Formula, Case, Functional, Remark, Reaction energy with each species adsorbed separately [eV]
reaction CH3OH* → CH3O* + H* on Ru(0001) precovered with 0.6 p-cymene per nm², "1.59 nm² cell, cymene: p-cymene", r2SCAN+rVV10//rev-vdW-DF2, not checked against measurements, -0.70
reaction Hf(N(CH3)2)2(NH3)(Cp)* → Hf(N(CH3)2)(NH3)(Cp)* + N(CH3)2* on Hf/N-terminated HfN(100), -, optB88-vdW//rev-vdW-DF2, this method puts whole depositions too far uphill, 0.08